Heusler GaCo<sub>2</sub>Nb(110) surface, d<sub>slab</sub> = 6.2 Å; r²SCAN; density of states N(E) averaged over approximately E<sub>F</sub> ± 0.2 eV: 0.678 states/eV per atom; spin polarization ratio near the Fermi energy: -12.48 %
rubidium permanganate (RbMnO<sub>4</sub>) (Pnma), (001) surface, d<sub>slab</sub> = 11.4 Å; r²SCAN; surface energy per unit area: 0.14 J m⁻²